- Ru substituting for Ni at the Σ5 (310)[001] symmetric tilt grain boundary in fluorite NiSi2, substituting for Ni 3.5 Å from the boundary plane, one solute atom per 0.92 nm²: r2SCAN (remark: not checked against measurements) segregation energy from a substitutional site in bulk NiSi2 (negative if bound) 0.31 eV
- B_Si at the NiSi2(111) (Si-terminated)/TaN(0001) (WC-type, Ta-terminated) coincidence interface, substitutional at the most loosely packed Si site, 0.88 nm² per solute, 7:12 supercell matching, rotation 10.9°, in-plane strain in TaN of -1% and -1%: r2SCAN (remark: not checked against measurements; an idealized interface, with no sites tried inside the TaN) segregation energy from a substitutional site in bulk NiSi2 (negative if bound) 0.17 eV